Relaxed structures from a DFT study of Bi on As's site at the Ga core of the 30° Shockley partial in GaAs (F-43m)

They can include metastable forms and reference structures, such as a clean host or a free molecule. Learned potentials proposed many of the starting structures, and made any amorphous part.

The defect in the dipole's cell (As287BiGa288), relaxed in r2SCAN:
576
Lattice="21.4436 -19.6645 0.9696 20.3312 19.6645 -0.8532 0 0 16.0337" pbc="T T T"
As 12.494 9.407 -0.36
Ga 28.707 10.261 -0.305
As 17.192 6.132 -0.184
As 24.12 6.12 -0.163
Ga 19.511 6.942 -0.151
Ga 26.417 6.936 -0.223
As 19.486 9.394 -0.164
As 26.42 9.391 -0.214
Ga 14.83 10.213 -0.233
Ga 21.802 10.208 -0.158
As 14.857 12.672 -0.207
Ga 24.113 13.48 -0.15
Ga 17.26 3.682 -0.118
Ga 24.212 3.668 -0.099
As 21.804 12.662 -0.122
Ga 17.188 13.486 -0.132
As 24.137 15.934 -0.075
Ga 22.022 0.397 0.044
As 17.254 15.942 -0.047
Ga 19.583 16.778 -0.019
As 12.969 -0.454 0.141
Ga 15.214 0.415 0.052
Ga 26.861 -2.86 0.237
Ga 12.987 -2.914 0.287
As 29.296 -6.938 0.401
As 31.647 -3.591 0.395
Ga 10.729 -6.301 0.469
Ga 31.625 -6.071 0.495
As 10.758 -3.892 0.476
As 8.383 -6.978 0.585
Ga 6.098 -2.896 0.721
Ga 34.01 -2.825 0.858
As 6.14 -0.422 0.86
Ga 3.902 0.446 0.967
As 41.228 -0.424 1.098
Ga 38.939 0.41 1.158
As 4.221 2.887 1.204
As 34.181 -0.39 1.275
Ga 6.582 3.689 1.267
As 6.638 6.146 1.369
Ga 34.494 3.737 1.508
As 34.579 6.184 1.502
Ga 29.82 7.052 1.521
Ga 8.982 6.931 1.557
Ga 11.329 10.252 1.618
As 11.427 2.81 1.683
As 32.206 2.938 1.651
As 13.688 6.131 1.721
As 29.873 9.477 1.667
As 9.582 -0.62 1.764
Ga 13.743 3.675 1.797
Ga 27.678 3.675 1.846
As 27.576 6.134 1.763
Ga 16.015 6.945 1.806
As 16 9.4 1.785
As 22.958 9.389 1.842
Ga 18.325 10.213 1.839
Ga 25.267 10.203 1.801
As 25.261 12.655 1.835
As 18.431 2.857 1.91
As 25.378 2.854 1.909
Ga 20.744 3.671 1.92
As 20.674 6.123 1.862
Ga 22.985 6.936 1.853
As 18.34 12.668 1.875
Ga 20.659 13.487 1.893
As 23.215 -0.422 2.047
As 30.038 -0.422 1.956
Ga 25.515 0.399 2.008
As 20.71 15.943 1.977
Ga 23.025 16.776 1.958
As 16.277 -0.414 2.113
Ga 11.766 0.397 2.075
Ga 18.575 0.409 2.069
As 18.734 -16.79 2.208
Ga 21.044 -15.957 2.175
As 21.113 -13.502 2.25
As 21.043 -3.685 2.19
Ga 16.41 -2.866 2.216
Ga 23.354 -2.873 2.191
Ga 16.538 -12.67 2.29
Ga 23.431 -12.684 2.261
As 16.51 -10.217 2.333
As 23.451 -10.228 2.289
Ga 18.817 -9.403 2.288
Ga 25.775 -9.415 2.332
As 18.792 -6.951 2.273
As 25.767 -6.96 2.306
Ga 21.103 -6.138 2.256
As 14.116 -3.701 2.305
As 28.05 -3.686 2.285
Ga 30.372 -2.833 2.32
Ga 14.156 -6.155 2.351
Ga 28.093 -6.14 2.378
Ga 9.556 -3.008 2.408
Ga 32.185 0.607 2.371
As 30.45 -10.259 2.484
Ga 11.879 -9.443 2.462
As 11.862 -6.998 2.494
As 32.794 -6.937 2.535
Ga 7.23 -6.195 2.616
As 7.249 -3.751 2.671
Ga 7.494 0.417 2.746
Ga 35.138 -6.159 2.757
As 35.197 -3.705 2.842
Ga 37.55 -2.893 2.937
As 2.834 -0.423 2.976
Ga 0.551 0.421 3.036
As 37.799 -0.44 3.146
Ga 35.516 0.356 3.242
As 7.797 2.83 3.26
As 35.623 2.847 3.46
Ga 33.56 7.044 3.546
Ga 10.17 3.588 3.608
As 10.164 6.073 3.594
As 12.495 9.405 3.65
Ga 31.08 3.669 3.693
Bi 31.047 6.275 3.692
Ga 12.492 6.931 3.699
Ga 28.729 10.223 3.72
As 28.806 2.811 3.844
As 14.926 2.854 3.845
As 17.186 6.125 3.826
Ga 26.46 6.954 3.799
As 19.488 9.393 3.844
As 26.426 9.403 3.798
Ga 14.827 10.217 3.777
As 14.848 12.678 3.808
As 21.917 2.855 3.934
Ga 17.252 3.671 3.894
Ga 24.219 3.671 3.909
As 24.155 6.125 3.854
Ga 19.507 6.938 3.858
Ga 21.806 10.21 3.851
As 21.816 12.667 3.885
Ga 17.18 13.487 3.882
Ga 24.129 13.488 3.857
As 24.181 15.948 3.93
Ga 28.888 0.342 3.981
Ga 22.062 0.404 4.042
As 17.236 15.942 3.975
Ga 19.563 16.775 3.995
As 19.768 -0.414 4.063
As 26.606 -0.447 4.057
Ga 15.056 0.41 4.087
As 22.186 -16.782 4.173
Ga 17.583 -15.964 4.231
Ga 24.514 -15.951 4.185
As 17.583 -3.679 4.217
As 24.522 -3.703 4.22
Ga 19.883 -2.863 4.185
As 12.732 -0.435 4.198
As 17.649 -13.505 4.297
As 24.588 -13.496 4.268
Ga 19.957 -12.685 4.263
Ga 26.918 -12.684 4.332
As 19.967 -10.228 4.292
Ga 15.375 -9.378 4.35
Ga 22.282 -9.413 4.289
As 22.263 -6.96 4.271
As 15.342 -6.938 4.34
Ga 24.582 -6.153 4.295
Ga 17.644 -6.127 4.279
Ga 12.94 -2.884 4.299
Ga 26.839 -2.885 4.254
As 13.084 -10.2 4.436
As 26.951 -10.223 4.351
As 29.299 -6.936 4.409
As 31.662 -3.589 4.401
Ga 29.286 -9.408 4.46
Ga 10.67 -6.142 4.487
Ga 31.63 -6.07 4.501
As 10.637 -3.662 4.5
As 8.382 -6.991 4.604
Ga 6.168 -2.897 4.722
As 6.416 -0.434 4.817
Ga 34.048 -2.863 4.853
Ga 4.09 0.419 4.938
Ga 32.27 0.6 4.865
As 41.156 -0.425 5.129
Ga 38.869 0.414 5.203
As 4.25 2.875 5.202
As 34.402 -0.456 5.274
Ga 6.597 3.679 5.26
As 6.648 6.14 5.365
Ga 34.513 3.746 5.479
As 34.584 6.19 5.565
Ga 8.987 6.931 5.558
Ga 11.328 10.255 5.625
As 11.385 2.787 5.714
As 32.248 2.914 5.667
As 13.676 6.113 5.734
As 29.87 9.491 5.747
Ga 13.723 3.651 5.815
Ga 27.669 3.676 5.836
As 27.564 6.137 5.828
Ga 16.007 6.935 5.814
As 15.997 9.393 5.791
Ga 18.324 10.207 5.845
Ga 25.266 10.199 5.818
As 30.236 -0.368 5.945
As 18.437 2.857 5.916
As 25.371 2.852 5.921
Ga 20.748 3.67 5.927
As 20.676 6.122 5.868
Ga 22.987 6.934 5.857
Ga 29.805 7.07 5.873
As 22.957 9.387 5.851
As 25.255 12.649 5.85
As 18.343 12.663 5.879
Ga 20.662 13.486 5.897
Ga 18.593 0.408 6.041
Ga 25.478 0.397 6.049
As 20.718 15.942 5.974
Ga 23.033 16.782 5.951
As 16.302 -0.42 6.06
As 23.189 -0.425 6.076
As 18.72 -16.787 6.221
Ga 21.035 -15.955 6.188
As 21.039 -3.687 6.205
Ga 16.411 -2.871 6.21
Ga 23.35 -2.875 6.205
As 21.109 -13.5 6.261
Ga 16.543 -12.668 6.336
Ga 23.426 -12.676 6.271
As 16.512 -10.216 6.347
As 23.452 -10.221 6.298
Ga 18.818 -9.403 6.303
Ga 25.778 -9.408 6.343
As 18.79 -6.95 6.288
As 25.775 -6.951 6.315
Ga 14.162 -6.158 6.347
Ga 21.101 -6.139 6.27
As 14.119 -3.706 6.285
As 28.072 -3.667 6.29
Ga 30.399 -2.796 6.321
Ga 11.625 0.386 6.272
Ga 11.879 -9.446 6.446
As 11.864 -7.002 6.437
Ga 28.103 -6.127 6.385
As 30.451 -10.259 6.49
As 32.79 -6.935 6.547
Ga 7.225 -6.208 6.634
Ga 9.523 -3.007 6.625
As 7.223 -3.768 6.715
Ga 35.132 -6.154 6.779
As 35.178 -3.697 6.882
As 2.873 -0.416 6.914
Ga 7.351 0.438 6.946
Ga 37.528 -2.88 6.958
Ga 0.584 0.422 6.992
As 37.711 -0.42 7.203
As 9.516 -0.613 7.255
Ga 35.416 0.442 7.335
As 7.759 2.856 7.288
As 35.605 2.901 7.479
Ga 10.148 3.606 7.631
As 10.155 6.084 7.605
Ga 33.374 6.999 7.565
Ga 31.083 3.719 7.677
As 31.071 6.178 7.725
Ga 12.488 6.934 7.707
As 12.494 9.407 7.656
As 28.812 2.879 7.845
As 17.193 6.132 7.833
Ga 26.417 6.936 7.833
As 26.419 9.391 7.814
Ga 14.83 10.213 7.784
Ga 28.705 10.263 7.754
As 14.857 12.672 7.813
Ga 29.001 0.433 7.912
As 21.908 2.848 7.946
As 14.947 2.853 7.852
Ga 17.26 3.682 7.898
Ga 24.212 3.667 7.921
As 24.121 6.119 7.876
Ga 19.512 6.941 7.865
As 19.487 9.394 7.853
Ga 21.802 10.207 7.86
As 21.805 12.662 7.895
Ga 17.188 13.487 7.885
Ga 24.113 13.48 7.867
As 24.137 15.934 7.941
As 26.699 -0.413 8.033
As 17.253 15.942 7.97
Ga 19.583 16.778 7.997
As 19.721 -0.417 8.082
Ga 15.215 0.415 8.07
Ga 22.022 0.397 8.063
As 22.196 -16.783 8.172
Ga 17.585 -15.96 8.249
Ga 24.523 -15.953 8.182
As 17.56 -3.686 8.228
As 24.541 -3.685 8.227
Ga 19.865 -2.868 8.195
As 12.969 -0.454 8.159
As 17.668 -13.503 8.324
As 24.592 -13.499 8.268
Ga 19.97 -12.68 8.282
Ga 26.925 -12.694 8.333
As 19.975 -10.224 8.302
Ga 22.289 -9.407 8.3
As 22.274 -6.953 8.28
Ga 17.62 -6.139 8.289
Ga 24.594 -6.139 8.303
Ga 12.987 -2.914 8.305
Ga 26.861 -2.861 8.254
As 13.031 -10.218 8.449
As 26.953 -10.23 8.358
Ga 15.342 -9.411 8.358
As 15.313 -6.959 8.352
As 29.295 -6.938 8.419
As 31.643 -3.589 8.413
Ga 29.285 -9.411 8.468
Ga 10.729 -6.302 8.488
Ga 31.624 -6.07 8.513
As 10.758 -3.892 8.494
As 8.383 -6.976 8.626
Ga 6.099 -2.896 8.736
Ga 34 -2.81 8.877
As 6.141 -0.422 8.875
Ga 3.903 0.446 8.983
As 41.228 -0.424 9.116
Ga 38.939 0.41 9.177
As 4.222 2.887 9.221
As 34.164 -0.367 9.294
Ga 6.583 3.69 9.284
As 6.64 6.146 9.385
Ga 34.492 3.746 9.52
As 34.532 6.189 9.549
Ga 8.984 6.931 9.573
Ga 11.329 10.254 9.634
As 11.427 2.81 9.699
As 32.192 2.994 9.694
As 13.687 6.131 9.737
Ga 29.904 6.997 9.713
As 29.885 9.439 9.714
As 9.583 -0.619 9.78
Ga 13.742 3.675 9.814
As 27.614 6.136 9.811
Ga 16.014 6.945 9.821
As 16 9.4 9.801
Ga 25.264 10.205 9.825
As 18.43 2.855 9.927
As 25.379 2.854 9.928
Ga 20.741 3.669 9.938
Ga 27.676 3.679 9.87
As 20.665 6.122 9.882
Ga 22.973 6.937 9.878
As 22.955 9.39 9.862
Ga 18.324 10.213 9.855
As 18.34 12.669 9.891
As 25.258 12.658 9.855
Ga 20.658 13.488 9.909
As 30.044 -0.41 9.972
Ga 25.519 0.401 10.026
As 20.71 15.943 9.993
Ga 23.025 16.777 9.974
As 16.276 -0.416 10.13
As 23.218 -0.421 10.065
Ga 11.766 0.398 10.092
Ga 18.574 0.407 10.086
As 18.735 -16.791 10.227
Ga 21.046 -15.958 10.193
As 21.043 -3.686 10.207
Ga 16.408 -2.869 10.234
Ga 23.355 -2.871 10.209
As 21.12 -13.503 10.273
Ga 16.505 -12.669 10.328
Ga 23.436 -12.682 10.281
As 23.454 -10.226 10.307
Ga 18.814 -9.405 10.307
Ga 25.777 -9.413 10.35
As 18.79 -6.953 10.29
As 25.769 -6.957 10.324
Ga 21.102 -6.138 10.274
As 14.116 -3.704 10.323
As 28.053 -3.679 10.302
Ga 30.374 -2.822 10.338
As 16.505 -10.219 10.351
Ga 14.155 -6.159 10.368
Ga 28.094 -6.135 10.395
Ga 9.555 -3.006 10.425
Ga 32.172 0.653 10.393
As 30.451 -10.258 10.501
Ga 11.872 -9.441 10.486
As 11.86 -6.997 10.513
As 32.795 -6.935 10.552
Ga 7.224 -6.182 10.642
As 7.247 -3.742 10.691
Ga 35.136 -6.151 10.773
Ga 7.494 0.419 10.761
As 35.192 -3.694 10.859
Ga 37.548 -2.891 10.953
As 2.836 -0.423 10.992
Ga 0.552 0.42 11.052
As 37.792 -0.438 11.162
Ga 35.51 0.365 11.259
As 7.797 2.831 11.276
As 35.619 2.855 11.476
Ga 10.17 3.589 11.625
As 10.164 6.073 11.611
Ga 33.384 6.989 11.575
Ga 31.084 3.846 11.707
As 31.055 6.261 11.698
Ga 12.492 6.932 11.716
As 12.495 9.405 11.666
Ga 28.732 10.229 11.737
As 17.18 6.123 11.842
Ga 26.456 6.948 11.818
As 26.427 9.401 11.815
Ga 14.827 10.218 11.793
As 14.848 12.68 11.821
As 14.924 2.853 11.862
As 28.841 2.861 11.86
Ga 17.25 3.67 11.911
Ga 24.216 3.67 11.926
As 24.15 6.125 11.872
Ga 19.497 6.938 11.875
As 19.485 9.393 11.861
Ga 21.801 10.212 11.868
As 21.813 12.669 11.902
Ga 17.18 13.488 11.898
Ga 24.125 13.491 11.874
As 24.179 15.951 11.947
Ga 28.914 0.38 11.997
As 21.914 2.852 11.951
As 17.236 15.943 11.99
Ga 19.563 16.775 12.011
As 19.766 -0.419 12.08
As 26.628 -0.422 12.075
Ga 15.055 0.409 12.104
Ga 22.06 0.402 12.059
As 22.188 -16.783 12.19
Ga 17.581 -15.965 12.247
Ga 24.516 -15.95 12.201
As 17.577 -3.69 12.234
As 24.531 -3.692 12.237
Ga 19.878 -2.87 12.202
As 12.731 -0.435 12.215
As 17.645 -13.505 12.314
As 24.594 -13.496 12.285
Ga 19.955 -12.683 12.28
Ga 26.923 -12.683 12.349
As 19.968 -10.226 12.308
Ga 22.284 -9.41 12.306
As 22.267 -6.956 12.288
Ga 17.631 -6.142 12.296
Ga 24.587 -6.145 12.312
Ga 12.94 -2.884 12.316
Ga 26.85 -2.867 12.271
As 26.954 -10.222 12.368
Ga 15.35 -9.412 12.367
As 15.328 -6.964 12.357
As 29.3 -6.933 12.426
As 31.661 -3.585 12.417
As 13.05 -10.24 12.454
Ga 29.287 -9.406 12.477
Ga 10.668 -6.14 12.504
Ga 31.631 -6.067 12.518
As 10.636 -3.66 12.517
As 8.379 -6.986 12.622
Ga 6.164 -2.887 12.739
As 6.415 -0.427 12.834
Ga 34.042 -2.847 12.87
Ga 32.258 0.647 12.877
Ga 4.089 0.422 12.955
As 41.156 -0.425 13.145
Ga 38.869 0.413 13.217
As 4.25 2.877 13.22
As 34.382 -0.434 13.289
Ga 6.598 3.679 13.277
As 6.65 6.14 13.383
Ga 34.513 3.751 13.501
As 34.54 6.192 13.558
Ga 8.989 6.931 13.575
Ga 11.329 10.255 13.642
As 11.384 2.787 13.73
As 32.23 2.973 13.653
Ga 29.898 7.006 13.705
As 29.884 9.446 13.731
Ga 13.722 3.651 13.832
Ga 27.667 3.685 13.845
As 13.674 6.113 13.751
As 27.61 6.141 13.815
Ga 16.005 6.935 13.831
As 15.996 9.393 13.807
Ga 25.262 10.201 13.829
As 18.435 2.855 13.932
As 25.373 2.855 13.937
Ga 20.745 3.67 13.943
As 20.666 6.122 13.881
Ga 22.974 6.936 13.867
As 22.954 9.388 13.865
Ga 18.322 10.208 13.862
As 18.342 12.664 13.896
As 25.253 12.651 13.865
Ga 20.661 13.487 13.914
As 30.245 -0.353 13.966
As 20.717 15.943 13.991
Ga 23.032 16.783 13.968
As 16.301 -0.422 14.076
As 23.192 -0.423 14.092
Ga 18.592 0.407 14.057
Ga 25.482 0.401 14.065
As 18.72 -16.789 14.236
Ga 21.036 -15.955 14.203
As 21.04 -3.687 14.222
Ga 16.41 -2.873 14.226
Ga 23.351 -2.873 14.221
As 21.114 -13.5 14.272
Ga 16.51 -12.667 14.332
Ga 23.431 -12.675 14.285
As 23.454 -10.219 14.314
Ga 18.815 -9.404 14.318
As 18.788 -6.952 14.304
As 25.778 -6.947 14.331
Ga 21.1 -6.139 14.286
As 14.118 -3.709 14.301
As 28.077 -3.66 14.306
Ga 30.404 -2.786 14.337
Ga 11.625 0.386 14.288
As 16.506 -10.217 14.363
Ga 25.78 -9.405 14.36
Ga 14.16 -6.162 14.362
Ga 28.106 -6.121 14.402
As 30.452 -10.259 14.507
Ga 11.873 -9.444 14.456
As 11.863 -7.002 14.453
As 32.791 -6.935 14.563
Ga 7.218 -6.196 14.642
Ga 9.522 -3.005 14.642
As 7.22 -3.759 14.729
Ga 35.132 -6.153 14.792
As 35.18 -3.696 14.89
As 2.873 -0.415 14.931
Ga 37.529 -2.88 14.974
Ga 0.583 0.422 15.008
Ga 7.35 0.439 14.965
As 37.711 -0.42 15.217
As 9.516 -0.612 15.272
Ga 35.416 0.439 15.348
As 7.759 2.857 15.305
As 35.605 2.898 15.496
Ga 10.148 3.606 15.648
As 10.155 6.084 15.623
As 31.071 6.175 15.65
Ga 33.375 6.999 15.579
Ga 31.084 3.718 15.692
Ga 12.488 6.934 15.725
Ga 29.001 0.435 15.931
As 14.947 2.853 15.868
As 28.811 2.881 15.855
As 21.908 2.849 15.961
As 19.721 -0.417 16.098
As 26.699 -0.412 16.051
As 22.195 -16.783 16.189
Ga 24.522 -15.953 16.199
As 17.56 -3.685 16.244
As 24.541 -3.685 16.243
Ga 19.865 -2.868 16.211
Ga 17.585 -15.961 16.261
As 17.666 -13.503 16.311
As 24.591 -13.498 16.285
Ga 19.969 -12.681 16.284
As 19.975 -10.225 16.316
Ga 22.289 -9.407 16.315
As 22.274 -6.953 16.295
Ga 17.62 -6.139 16.306
Ga 24.594 -6.139 16.319
Ga 26.924 -12.694 16.35
As 26.953 -10.23 16.374
Ga 15.342 -9.411 16.377
As 15.313 -6.959 16.368
As 13.031 -10.218 16.46
Ga 29.285 -9.411 16.484
